DFT results

Calculations on a Ga atom (bonded to 4 O at 1.82 to 1.92 Å; 2.3 Å from the defect's centre; 1.2 Å into the amorphous InGaZnO4 from the interface) at an O vacancy with added H and F (charge +2; 0.6 Å into the amorphous InGaZnO4 from the interface) in a stack of bilayer of a-Al2O3 on top of a-InGaZnO4 with hybrid DFT (HSE06) (remark: one small model of the interface; includes a wider rearrangement of the stack; an unsure alignment) yield an intrinsic-atomic-orbital (IAO) charge of Ga (ground state) of 1.10 e.